formula & space group & method & calculated bandgap difference (lowest direct − fundamental, DD-RSH-CAM) [eV] \\
\hline
CuAlTe2 & I-42d & DD-RSH-CAM with spin-orbit coupling & 0.03 \\
HgCl & I4/mmm & DD-RSH-CAM with spin-orbit coupling & 0.60 \\